formula & symmetry & theory & result \\
\hline
La$_3$Pd$_4$Zn$_2$ & C2/m & r2SCAN & elastic constant (C44) 12.3 GPa; elastic constant (C55) 24.5 GPa; elastic constant (C66) 18.3 GPa; elastic constant (C15) -12.0 GPa; elastic constant (C25) -12.5 GPa; elastic constant (C35) -11.9 GPa \\
K$_2$Cu$_3$As$_4$O$_{12}$ & C2/m & r2SCAN & gap slope with pressure -3.3 meV/GPa; computed gap slope with log volume 0.13 eV; computed least direct gap slope with log volume 0.12 eV; log moment slope with log volume -0.03; hydrostatic bulk modulus 39.3 GPa \\
MgRhAl$_2$ & Cmcm & r2SCAN & nearest neighbours (Rh–Al) 2.53 Å; nearest neighbours (Mg–Rh) 2.67 Å \\
La$_2$MnTiO$_6$ & P2$_1$/c & r2SCAN+U & mean Bader basin volume (La) 17.8 Å³; mean Bader basin volume (Mn) 9.2 Å³; mean Bader basin volume (Ti) 6.7 Å³; mean Bader basin volume (O) 12.7 Å³ \\
C16H12I2N4 & P21/c & r2SCAN+rVV10 & mean Bader basin volume (C) 10.6 Å³; mean Bader basin volume (H) 6.6 Å³; mean Bader basin volume (N) 14.7 Å³; mean Bader basin volume (I) 43.6 Å³ \\
BaAgAsS$_3$ & C2/m & r2SCAN+rVV10 & gap slope with pressure -85.1 meV/GPa; computed gap slope with log volume 3.30 eV; computed least direct gap slope with log volume 3.74 eV; hydrostatic bulk modulus 38.8 GPa \\
YHgIn$_2$ & P4/mmm & r2SCAN & mean interband ε2 from 800 to 2500 nm 51 \\
Na$_2$GeOsO$_6$ & P1 & r2SCAN & nearest neighbours (Ge–O) 1.84 Å; nearest neighbours (Os–O) 1.86 Å; nearest neighbours (Na–O) 2.28 Å \\